Simulation summary

When Mg8SeTe7 (Pmm2) is calculated with HSE06 hybrid DFT, the conduction-band effective mass is 0.21 m_0. When calcite-type MnCO3 is calculated with DFT (PBEsol), the conduction-band effective mass is 1.42 m_0. We ran DFT (PBEsol) on AlGaN2 (No. 156) (at 3 GPa) and found that its conduction-band effective mass is 0.24 m_0. We ran HSE06+D3 on C9H6CrO3 (P21/m) (at 1 GPa) and found that its conduction-band effective mass is 2.35 m_0. When In3Al2P3As2 (Cm) is calculated with vdW-DF3-opt2, the conduction-band effective mass is 0.08 m_0. When BaSrZrTiO6 (No. 216) (+4.5% uniaxial strain along [001], other dimensions held) is calculated with DFT (PBEsol), the conduction-band effective mass is 0.62 m_0. We ran DFT-LDA on Mg2Sn3ZnO6 (Pm) and found that its conduction-band effective mass is 0.51 m_0. We ran r2SCAN meta-GGA on brannerite-type ZnV2O6 (remark: doubtful) and found that its conduction-band effective mass is 1.69 m_0. When AgC4N3 (No. 46) (at 2 GPa) is calculated with rev-vdW-DF2 (remark: doubtful), the conduction-band effective mass is 3.63 m_0. When Ag2SbGaSe4 (No. 40) is calculated with MVS, the conduction-band effective mass is 0.43 m_0. We ran BEEF-vdW on ZnGeF6 (No. 163) and found that its conduction-band effective mass is 0.52 m_0. We ran v2-sregTM on ScAl3BN5 (No. 8) and found that its conduction-band effective mass is 0.58 m_0.